{"formula": "InGaZnO4 (amorphous, quench rate = 3 K/ps)", "case": "nearest metal to an H on metal at an O vacancy holding one H (charge +1)", "xc": "HSE06 ΔSCF on r²SCAN geometries", "remark": "not checked against measurements; a learned potential made the glass; some sites include a lasting rearrangement of the glass", "Ga 2p binding energy shift scatter (1σ, 10 sites where the selected atom is Ga) [eV]": 0.26, "Zn 2p binding energy shift scatter (1σ, 9 sites where the selected atom is Zn) [eV]": 0.30}
{"formula": "amorphous phase of La2Si2O7", "case": "reaction Si-O + CH3OH → Si-OCH3 + H-O of one molecule with one Si-O bond, for one 1.62 Å Si–O bond chosen for a low-energy transition state, attacked Si bonded to 4 O, leaving O bonded to 1 Si and 2 La at 85° and 125° to that bond", "xc": "PBE0-D3(BJ) on r²SCAN+rVV10 geometries", "remark": "barely checked against measurements; a learned potential made the glass; other bonds change too; probably about 0.2 eV too low, to judge by coupled cluster on molecules; the search is unsure in glasses with a metal", "reaction barrier measured from the free molecule and the empty glass [eV]": 0.08}
{"formula": "monoclinic hafnium oxide", "sg": "P2_1/c", "case": "Ba replacing Hf complexed with Ta replacing Hf, lowest-energy structure taken separately for each charge", "xc": "HSE06", "remark": "the supercell may bias an open shell's anisotropy; not checked against measurements", "min eig(P_ij), elastic dipole tensor, q = -2, E_F − E_VBM = 0 (positive for expansion) [eV]": 14.4, "elastic dipole tensor, middle principal component, q = -2, E_F at VBM, positive if the defect expands the lattice [eV]": 23.4, "P_max(q = -2, E_F = E_VBM), largest eigenvalue of the elastic dipole tensor (positive = expansion) [eV]": 34.0}
{"formula": "m-ZrO2(-111), clean surface", "case": "etch step *ZrF + HF(g) → *ZrF-F + H (on 1 O), where F is shared with Zr (HF splitting its H-F bond; once the site has reacted with 1 HF), 1.33 nm² supercell", "xc": "HSE06-D3(BJ)//r²SCAN+rVV10", "remark": "not checked against measurements", "reactant adsorption energy before reaction (negative means binding) [eV]": -1.11, "energy of reaction, separated reactants to product [eV]": -1.38}
{"formula": "(110) surface of NiF2", "case": "reaction Ni(NMe2)* + F* + Ga(NMe2)3(g) → Ni(NMe2)2* + GaF(NMe2)2(g) at a top Ni atom (originally bonded to 5 F), 1.20 nm² supercell", "xc": "rev-vdW-DF2//r²SCAN+rVV10", "remark": "not checked against measurements; its electronic state is in doubt", "reaction energy for uptake of the ligand [eV]": 0.25}
{"formula": "amorphous 5:1:6 indium-gallium-zinc oxide", "case": "In atom (bonded to 6 O at 2.12 to 2.32 Å), defect-free, melt-quenched sample 7", "xc": "r²SCAN with semicore states", "remark": "such values missed their lab check, which had only other elements; a learned potential made the glass", "C_Q (e²qQ/h) of ¹¹⁵In [MHz]": 242}
{"formula": "the reaction CH3CCH2N(CH3)CH3* → N(CH3)2* + CH3CCH2* on Al-terminated NiAl(100)", "xc": "harmonic transition-state theory on RPBE//rev-vdW-DF2", "log10(k_f/s⁻¹) at 200 °C": 9.5, "log10(k_f/s⁻¹) at 300 °C": 10.6, "log10(k_f/s⁻¹) at 400 °C": 11.3, "log10 of the reverse rate constant in s⁻¹ at 300 °C, per site at unit coverages": 1.0}
{"formula": "bare TiN(100)", "case": "ordered monolayer of the phosphonic acid C6H2F5O3P (R-PO(OH)2 → RPO3H* + ½ H2, R = pentafluorophenyl)", "xc": "r²SCAN+rVV10 on rev-vdW-DF2 geometries", "remark": "this kind of calculation missed its lab check", "coverage Γ of lowest E per molecule (tested at 2.8, 3.2 and 3.74) [molecules/nm²]": 3.74}
{"formula": "gaseous C2HF", "case": "name: fluoroacetylene", "xc": "binary-encounter-Bethe (BEB) theory on G0W0 levels//ωB97X-D3(BJ)", "remark": "not checked against measurements", "E(σ_max) for electron-impact ionization [eV]": 88}
{"formula": "SiH4_ads + Cl_ads → SiH3_ads + HCl_ads on the Si-terminated tetragonal MoSi2(112) surface pre-covered by 4.8 chlorine atoms per square nanometre", "case": "supercell area of 1.24 nm²", "xc": "RPBE//rev-vdW-DF2", "remark": "the surface itself rearranges; the layer rearranges into a higher form than its reference, and a lower one may exist", "energy barrier measured from the isolated adsorbed reactants [eV]": 1.70, "transition-state energy relative to the separately adsorbed products [eV]": 0.95, "E_TS(covered) − E_TS(clean), both relative to the gas phase [eV]": 1.19}
{"formula": "Si2H6 adsorbed on Si-terminated CoSi2(111) precovered with 1.3 iPr-amd per nm²", "case": "1.49 nm² cell, iPr-amd: N,N'-diisopropylacetamidinate", "xc": "rev-vdW-DF2", "total net Bader charge summed over the adsorbate atoms [e]": 0.00, "work function change upon adsorption, ΔΦ [eV]": 0.09, "highest adsorbate normal-mode frequency (harmonic approximation) [cm^-1]": 2162}
{"formula": "Mn_1 on Ru(10-10)", "xc": "PBEsol", "remark": "the same calculation in r2SCAN+rVV10 missed its lab check on barriers", "adatom migration barrier for hopping in the most favorable direction [eV]": 0.143, "hopping diffusion barrier E_hop along the next-easiest direction after the easiest [eV]": 1.024}
{"formula": "interstitial H near the interface of Si3N4 on Si(111)", "case": "5.4 Å into the amorphous Si3N4 from interface 1, bonded to 1 N at charge +1, bonded to 1 Si at charge -1, Fermi level at the VBM of Si, against H2 molecules", "xc": "HSE06", "remark": "one site in one model; its depth differs with its charge; not checked against measurements", "ΔE_f, charge state -1 [eV]": 1.98}
{"formula": "surface reaction SiH4* + I* ⟶ SiH3* + HI* over Si-terminated Mo3Si(110) with 5.9 nm⁻² of preadsorbed I", "case": "supercell area of 1.35 nm²", "xc": "r²SCAN+rVV10//rev-vdW-DF2", "remark": "the same calculation in rev-vdW-DF2 missed its lab check on clean surfaces' barriers", "energy barrier measured from the isolated adsorbed reactants [eV]": 1.15}
{"formula": "hydroxylated MgO(111) surface (13.1 bridging OH per nm²) after substitution of 1.1 OH per nm² with Br", "case": "reaction OH(surface) + 1/2 Br2(g) → Br(surface) + 1/2 O2(g) + 1/2 H2(g), 0.92 nm² supercell", "xc": "r²SCAN+rVV10", "remark": "not checked against measurements", "coverage-averaged reaction energy, 0 → this coverage [eV]": 1.56}
{"formula": "a single Mo adatom on Al(111) with Mg in a quarter of its top layer", "xc": "RPBE", "remark": "not checked against measurements; the adatom is metastable, as it's lower once it enters or rearranges the surface; functionals disagree on its spin; the added element's arrangement is assumed", "adatom migration barrier for hopping in the most favorable direction [eV]": 0.659, "adatom–surface atom exchange barrier, E_ex [eV]": 0.365}
{"formula": "inward diffusion of N at the Co/Si-terminated CoSi(100) surface", "case": "the most weakly bound atom of an adsorbed layer of 10.3 N atoms/nm² (8 per cell), with the others left on the surface, from its most stable site on the surface to that up to 2.15 Å deep", "xc": "rev-vdW-DF2", "remark": "not checked against measurements; metastable, as a structure with another adatom moved lies over 1 eV lower; a whole plane shifted sideways, so it may depend on the slab's size; the saddle leads to a state with a displaced host atom; not the effective barrier, as the route passes a lower minimum that would trap the atom", "energy of the saddle point relative to the starting site, without zero-point energy [eV]": 0.26}
{"formula": "amorphous 1:1:4 indium-gallium-zinc oxide", "case": "O atom (bonded to 1 In, 2 Ga and 1 Zn; 2.59 Å from the defect) at interstitial H (charge -1; as H on metal; nearest metals Zn at 1.6 Å, Ga at 2.2 Å, Ga at 2.6 Å, Ga at 3.0 Å and Zn at 3.1 Å)", "xc": "LAK on r²SCAN geometries", "remark": "such values missed their lab check; a learned potential made the glass; usually not the lowest form at this charge; includes a lasting rearrangement of the glass; the sign means little, as η is near 1", "¹⁷O C_Q [MHz]": 2.03}
{"formula": "bare Cu(111)", "case": "C atom (bonded to 4 C) of intact adsorbed dicobalt hexacarbonyl tert-butylacetylene, coverage 0.67 per nm²", "xc": "PBEsol ΔSCF on r²SCAN+rVV10 geometries", "remark": "its lab check passed, but had no case like this; partly dissociated, with a bond stretched by over 18%", "C 1s binding energy (referenced to the Fermi level, calibrated to one measured line) [eV]": 284.74}
{"formula": "a bilayer of SnSSe (Se-Sn-S from the bottom) on SnSSe (S-Sn-Se from the bottom) sliding from AbC AbC to AbC BcA stacking", "case": "sites lettered from the bottom, anions in capitals", "xc": "LDA", "remark": "not checked against measurements", "fixed lattice constant (a = a_monolayer) [angstrom]": 3.696, "barrier to interlayer sliding from the AbC AbC stacking order [meV per unit cell]": 37.37, "energy barrier per unit area for interlayer sliding away from AbC AbC stacking [meV/Å²]": 3.159, "sliding activation energy out of AbC BcA stacking [meV per unit cell]": 6.46, "peak sliding shear stress from the AbC AbC stacking configuration [MPa]": 575}
{"formula": "nitrogen on the oxygen site near the interface of a-Al2O3 on a-InGaZn4O7", "case": "4-coordinated site (all Al) in amorphous Al2O3, 2.3 Å away from interface 1", "xc": "TASK", "remark": "one site in one model; a metastable level in HSE06; includes a wider rearrangement of the stack; not converged with the cell's size; its depth differs with its charge; the same calculation in HSE06 missed its lab check", "+3/+2 CTL referenced to the VBM of amorphous InGaZn4O7 [eV]": 1.02}
{"formula": "AbC BcA-stacked ZrSSe/ZrSe2 heterobilayer with ZrSSe on top, ordered Se-Zr-S from the bottom", "case": "site letters run upward, cations lowercase and anions uppercase, layers constrained to equal in-plane lattice constants", "xc": "r²SCAN+rVV10", "remark": "not checked against measurements", "total energy relative to the AbC AbC-stacked bilayer [meV per unit cell]": 27.06, "interlayer gap Δz between the interfacial atomic planes [angstrom]": 3.246, "electrostatic potential step Δφ across the slab (vacuum above minus below) [mV]": 81.9, "rigid-layer shear mode frequency [cm^-1]": 10.8, "rigid-layer breathing mode frequency [cm^-1]": 31.5, "electron transfer between the layers (positive when the upper layer gains electrons) [×10¹² cm⁻²]": 0.17}
{"formula": "unsupported (-111) nanosheet comprising 6 cationic layers of m-ZrO2 (P21/c)", "case": "2 Zr of the second cation layer replaced by Ga, with 1 O vacancy, per 44 Å² cell, no adsorbates", "xc": "one-shot HSE06 on r²SCAN+rVV10 orbitals and geometries", "remark": "the same calculation in r2SCAN+rVV10 missed its lab check", "segregation energy of Ga from the film's middle, negative if favorable [eV per Ga]": -0.238}
{"formula": "abstraction reaction SiH2I2 + CF3 → SiHI2 + CHF3 in the gas phase", "xc": "r²SCAN-D4//ωB97X-D3(BJ)", "enthalpy change from reactants to products at 298 K [kJ/mol]": -76.0}